First-principles data

r2SCAN+rVV10 gives a loss peak (mostly the antisymmetric C-H stretch of CH3 bonded to Si) in the infrared difference spectrum (after less before, reacting groups only, field normal to the surface, 20 cm-1 line width) of the step O-SiMe3* + InMe3 → O-InMe2* + SiMe4 (earlier: SiMe3(NMe2) binds at O-H and loses NMe2 as HNMe2) on (101) surface of α-cristobalite SiO2 with 4.9 Q³ silanols/nm² (1.6 nm² supercell) (remark: such values missed their lab check in r2SCAN+rVV10; the product may have lower forms) an ω_harm of 3097 1/cm.